First-principles data

crystal & space group & case & method & remark & result \\
\hline
Cu (copper) & Fm$\bar{3}$m, #225 & free-standing (110) slab, 0.25 nm thick,, number of atomic layers N = 2 & r²SCAN & - & N(E$_{F}$) 0.375 states/(eV atom) \\
wurtzite beryllia & P6$_{3}$mc, #186 & interstitial molybdenum atom & DD-RSH-CAM & a lower state may be missing; less sure for a partly filled d or f shell; the host's gap may be too wide; this method missed its lab check & (3+/2+) level relative to the valence band maximum 5.26 eV; (3+/2+) level's depth below the conduction band minimum 6.41 eV; (2+/+) level relative to the valence band maximum 6.19 eV; (2+/+) level's depth below the conduction band minimum 5.48 eV; (+/0) level relative to the valence band maximum 7.65 eV; (+/0) level's depth below the conduction band minimum 4.03 eV \\
amorphous oxide of In and Zn in the atomic ratio 2:1 & - & O atom (bonded to 4 In; 2.68 Å from the defect) at an O vacancy holding two H (charge +2; as one H on metal and a hydroxyl; the missing O was bonded to 4 In; nearest metals In at 2.1 Å, In at 2.2 Å, In at 2.7 Å, In at 3.1 Å and In at 3.5 Å) & r²SCAN & such values missed their lab check; a learned potential made the glass & NQCC C_Q for ¹⁷O -3.11 MHz; asymmetry parameter of the nuclear quadrupole interaction 0.81 \\
PH$_{3}$ molecule adsorbed on an amorphous Si$_{2}$N$_{2}$O surface bearing 1.7 NH$_{2}$, 3.4 OH and 3.4 NH per square nanometer & - & non-dissociative adsorption, θ = 0.85 nm⁻² & HSE06-D3//r2SCAN+rVV10 & not checked against measurements; one small patch, and a learned potential made the glass; the surface is metastable, as it has a lower form & adsorption energy, defined as E(adsorbate/surface) − E(surface) − E(free adsorbate) -0.38 eV \\
gaseous AlHF2⁺ & - & doublet, cation of: difluorohydridoaluminium & ωB97X-D3(BJ) & - & Hirshfeld atomic charge of Al 1.16 e; Hirshfeld atomic charge of H 0.24 e; Hirshfeld charge per F atom -0.20 e; Hirshfeld spin on Al 0.22; Hirshfeld spin on H 0.70; integrated spin density on each F atom (Hirshfeld partitioning) 0.04 \\
wurtzite Al0.75Sc0.25N with Si on 6.25% of the cation sites and compensating vacancies on 2.08% of the cation sites & - & stress-free, one quasi-random Al32Sc12Si3N48 cell, lowest unconstrained path found for polarization reversal in 48 formula units & LDA & not checked against measurements & polarisation switching barrier 64.3 meV per formula unit \\
gaseous SiCl2(OiPr)2 & - & - & PBE0-D3(BJ) & - & dipole moment μ 0.27 D; ε$_{HOMO}$ -8.46 eV; calculated HOMO-LUMO energy gap 8.19 eV; E$_{ZPE}$ 531.1 kJ/mol; entropy at 298 K and standard pressure 505 J/(mol K); harmonic frequency of the mode with the highest IR intensity 1110 cm-1 \\
pristine NiAl(110) & - & surface Ni atom (bonded to 6 Al and 4 Ni, and to S of the adsorbate; 0.1 Å above the adsorbate-free surface's top heavy atom) beside intact adsorbed H2S, adsorbate coverage of 1.08 per nm² & r2SCAN ΔSCF on r2SCAN+rVV10 geometries & its lab check passed, but had no case like this & binding energy of the Ni 2p3/2 photoemission line (zero at the Fermi level, calibrated using one measured line) 852.78 eV; ΔE$_{B}$(Ni 2p3/2) relative to the substrate line -0.09 eV; initial-state contribution to the Ni 2p3/2 core-level shift relative to the substrate peak 0.05 eV; Ni 2p3/2 final-state shift vs. the substrate line -0.14 eV \\
the product complex of the gas-phase abstraction NbH3Cp2 + OH → NbH2Cp2 + H2O & - & doublet & ωB97X-D3(BJ) & - & Nb–H distance (bond broken in the reaction) 2.83 angstrom; Mayer bond order (MBO) of the Nb–H bond cleaved during the reaction 0.05; r(O–H) for the bond made in the reaction 0.98 angstrom; bond order (Mayer) of the O–H bond formed on going from reactants to products 0.96 \\
gas-phase EI fragmentation pathway SiHCl$_{2}$ + e⁻ → SiCl$_{2}$ + H⁺ + 2e⁻ & - & - & PBE0-D3(BJ)//ωB97X-D3(BJ) & not checked against measurements & 0 K thermochemical limit for the reaction 15.70 eV \\
amorphous Al$_{2}$O$_{3}$ with 7.2×10¹⁴ OH/cm² & - & reaction O-H* + MoOF4 → O-MoOF3* + HF at a full inhibitor layer of bis(dimethylamino)dimethylsilane (bound by SiMe2(NMe2)2 + H* → SiC4H12N* + C2H7N; 1.8 per nm²), 1.11 nm² supercell, gas pressure 10 Pa & transition-state theory on rev-vdW-DF2//r2SCAN+rVV10 & not checked against measurements; a higher saddle may lie on the way; one patch of a glass that a learned potential made; the slab has a lower form; with estimated vibrations & Arrhenius activation energy of the reaction from the adsorbed state at 400 °C 0.34 eV; log10(k/s⁻¹) from the adsorbed state at 400 °C 10.7; common logarithm of the rate coefficient for the reverse process (per second) at 400 °C 10.5; log10 of the probability of reaction per gas-surface collision at 400 °C -0.1 \\
Ca-substituted m-phase HfO$_{2}$ (P21/c) with a Ca cation fraction of 3.12% and a compensating O-vacancy fraction of 1.56% & - & epitaxially strained to the (001) plane of the polar phase at -3% biaxial strain, in its own lowest-energy orientation, single Hf$_{31}$CaO$_{63}$ SQS & HSE06 on r2SCAN+rVV10 geometries & not checked against measurements & HOMO energy relative to the polar Pca2_1 film, anion-aligned -0.09 eV; CBO with respect to the polar Pca21 film, aligned at the anions 0.07 eV \\
Σ59 (7-13)[11-2] symmetric tilt grain boundary in CsCl-type RuAl & - & - & PBEsol & not checked against measurements; may depend on the cell's size & separation energy 3.92 J/m^2 \\
the 180° domain wall on (110) in polar orthorhombic (Pca21) HfO2 & - & with the tetragonal pattern kept and the polar layers shifted by half a cell & HSE06 on r2SCAN+rVV10 geometries & not checked against measurements & calculated E$_{g}$ (of a single domain, on the supercell's k-mesh) 6.13 eV; calculated E$_{g}$ (with the walls, on the supercell's k-mesh) 6.11 eV; valence-band edge shift with respect to the single domain 0.05 eV; conduction-band edge shift relative to a single domain 0.03 eV \\
Si0.5Ge0.5(100)-(2×1), with one Cl on each dimer atom, after replacing 0.8 Cl per nm² by F & - & 1.23 nm² cell & rev-vdW-DF2//r2SCAN+rVV10 & one random arrangement of the alloy; r2SCAN+rVV10 missed its lab check on level shifts & vacuum potential energy step change from the unmodified surface, relative to the deep-slab potential 0.07 eV \\
h-boron nitride & P6$_{3}$/mmc, #194 & interstitial aluminum atom & r2SCAN+rVV10 with HSE06 band edges & a lower state may be missing; a further charge may be stable & q$_{max}$ (stable charge states) 3 e; lowest stable defect charge state -1 e \\
Sr-substituted polar orthorhombic Hf$_{0.5}$Zr$_{0.5}$O$_{2}$ with Sr on 3.12% of cation sites and 1.56% of the O sites vacant to compensate it & - & (111) film, -2% biaxial strain, Zr$_{16}$Hf$_{15}$SrO$_{63}$ SQS cell, single domain, axis 1 = long axis, axis 3 ∥ P (fluorite reference) & r2SCAN+rVV10 & - & clamped-ion piezoelectric constant e33 0.60 C/m²; ion-relaxation contribution to e33 -2.65 C/m²; elastic stiffness coefficient C33, clamped-ion contribution 447 GPa \\
Cl at the Σ9 (221)[1$\bar{1}$0] symmetric tilt boundary in face-centred cubic Rh & - & on Rh sites, solute coverage 1.15 atoms/nm² & r2SCAN + Landauer transport & this method missed its lab check on pure metals' clean boundaries; may not be converged & segregation-induced change in GB specific resistance 0.036 fΩ m²; specific resistance 0.440 fΩ m²; electron reflection coefficient R (mean) 49.8 %; Landauer conductance divided by cross-sectional area 1.133 ×10¹⁵ S/m² \\
gas-phase reaction Si(OCH3)3(CH2CH2CH3) + Si(OH)2(OSiH3)2 → Si(OCH3)2(CH2CH2CH3)(OSi(OH)(OSiH3)2) + CH3OH & - & second reactant: a molecular model of a geminal silanol; surface modeled: silica & ωB97M-V//ωB97X-D3(BJ) & not checked against measurements & reaction enthalpy ΔH$_{r}$ (298 K) -36.2 kJ/mol; Δ$_{r}$G(100 °C, 1 bar) -16.5 kJ/mol; Δ$_{r}$G(200 °C, 1 bar) -11.6 kJ/mol; Δ$_{r}$G(300 °C, 1 bar) -6.6 kJ/mol; Δ$_{r}$G(400 °C, 1 bar) -1.7 kJ/mol \\
InGaZnO$_{4}$ (IGZO) & P2/m, #10 & zinc–zinc complex (Zn$_{\mathrm{Ga}}$–Zn$_{\mathrm{Ga}}$), Ga and Zn ordered in rows, charge -1, spin 1/2, about Cs symmetry, nucleus: O with 3 Zn at 2.00 to 2.04 Å, with the most spin & r2SCAN on HSE06 geometries & - & electric quadrupole interaction constant eQV_zz/h of O-17 -9.92 MHz; site spin magnetisation (Voronoi-cell integration) 0.656 electrons \\
a vacancy of Cl in free-standing monolayer ZrNCl (β) & - & - & r2SCAN+rVV10 & a shallow level, mostly set by the cell's size; depends on the cell's size; such values missed their lab check & (+/0) level relative to the valence band maximum 1.85 eV; (+/0) level's depth below the conduction band minimum 0.34 eV; defect level ε(+1/0) with respect to the vacuum level -5.10 eV \\
SiClF$_{2}$ adsorbed on the (10$\bar{1}$2) facet of NbSi$_{2}$ with Si as the terminating layer & - & - & rev-vdW-DF2 & this method missed its lab check & E$_{f}$ (vs. HF(g), SiH$_{4}$(g), HCl(g), H$_{2}$(g)) -4.07 eV \\
charge-compensated La/Ti co-doped polar orthorhombic HfO$_{2}$ (Pca2_1) with La on 12.5% and Ti on 6.25% of cation sites and vacancies on 3.12% of O sites & - & at zero stress, one Hf$_{26}$La$_{4}$Ti$_{2}$O$_{62}$ SQS realization, spatially uniform switching, roles of polar and spacer layers exchanged & r2SCAN+rVV10 & the polar phase is strongly distorted; the band's highest image may be no saddle & volume per cation at the transition state 34.35 Å^3; calculated E$_{g}$ (at the transition state) 3.56 eV \\
amorphous Ta2O5 with 4.7 OH per nm² & - & trichloro(cyclopentadienyl)hafnium adsorbed, 1.27 nm² cell & transition-state theory on optB88-vdW//r2SCAN+rVV10 & not checked against measurements; includes a surface proton's move; one patch of a glass that a learned potential made; the slab has a lower form & Arrhenius activation energy E$_{a}$,des for desorption of the intact molecule, T = 250 °C 1.89 eV; 150 °C rate constant for desorption as the intact molecule, as log10(k/s⁻¹) -3.8; 250 °C rate constant for desorption as the intact molecule, as log10(k/s⁻¹) 0.6; 350 °C rate constant for desorption as the intact molecule, as log10(k/s⁻¹) 3.5; 450 °C rate constant for desorption as the intact molecule, as log10(k/s⁻¹) 5.6 \\
single Cu adatom on Zn-substituted Mo(110) (Zn in 1/4 of the top layer) & - & - & PBEsol & not checked against measurements; the added element's arrangement is assumed & minimum activation energy for surface diffusion by hopping 0.427 eV; adatom–surface atom exchange barrier, E$_{ex}$ 0.799 eV \\
AlMe2Cl adsorbed on bare GaAs(110) & - & coverage 0.74 per nm², intact & rev-vdW-DF2//r2SCAN+rVV10 & the same calculation in r2SCAN+rVV10 missed its lab check; counts from the monomer, though the vapour can be largely dimers & adsorption energy, defined as E(adsorbate/surface) − E(surface) − E(free adsorbate) -1.35 eV \\
a single W adatom on one layer of pseudomorphic Mo on Ru(0001) & - & - & PBEsol & not checked against measurements; the added element's arrangement is assumed & minimum activation energy for surface diffusion by hopping 0.315 eV \\
diamond-cubic germanium & - & interstitial magnesium atom, q = +2, defect density 1×10²⁰ cm⁻³, without phonon-carrier scattering & PBEsol (partly with r2SCAN force constants) + T-matrix and Boltzmann transport & the same calculation in r2SCAN missed its lab check on dopants that give free carriers; the host's gap nearly or wholly closes in this functional & lattice thermal conductivity suppression (1 − κ$_{L}$/κ$_{L}$,0) at room temperature 18 %; added lattice thermal resistivity Δ(1/κ$_{L}$) at room temperature 4.3 m K/kW \\
pseudomorphic Rh overlayer on Zr(0001) & - & - & PBEsol & the same calculation in r2SCAN+rVV10 missed its lab check on wetting & energy cost per film atom of growing monolayer 1 from strain-free bulk metal (negative when wetting is favoured) -0.58 eV; ΔE$_{f}$ (ML 2) per atom vs. unstrained bulk metal 1.51 eV; ΔE$_{f}$ (ML 3) per atom vs. unstrained bulk metal 0.49 eV; change in surface free energy from the first ML at 0 K, with the metal chemical potential set to the bulk metal -1.05 J/m^2; mean adatom binding energy in the first ML, gas-phase atom reference (positive = bound) 7.25 eV; energy per atom to bury the first monolayer beneath the top substrate layer -0.23 eV \\
P6_3mc GaN & - & (0001) film, +1% epitaxial strain & HSE06 on r2SCAN+rVV10 geometries & this method missed its lab check & calculated E$_{g}$ 3.15 eV \\
4H-silicon carbide & - & zinc dopant on a carbon site, 4H host, spin-1/2 defect on the hexagonal carbon lattice site, net charge -1 & PBEsol & rough, as its electronic state depends on the k-points; sensitive to a small gap between the defect's levels & stretching force constant between zinc and each of its 2 nearest silicon atoms 13.9 eV/Å²; Zn–Si bond-stretching force constant k (3rd–4th closest Si atoms) 13.1 eV/Å² \\
single In atom on freestanding 1T-PtS$_{2}$ monolayer with two S vacancies at nearest sites on opposite faces & - & - & rev-vdW-DF2 on r2SCAN+rVV10 geometries & not checked against measurements; the empty opening is metastable & barrier to cross the sheet from its landing position 1.71 eV \\